With HSE06 hybrid DFT, we obtain for threefold vacancy beside Nb and Si in HfO2 at Δμ(O) = −3.4 eV a lattice relaxation energy for the first electron of 0.992 eV, a first-electron optical trap depth of 3.68 eV, a defect correlation energy U of 0.851 eV and a binding energy E$_b$ of 0.620 eV.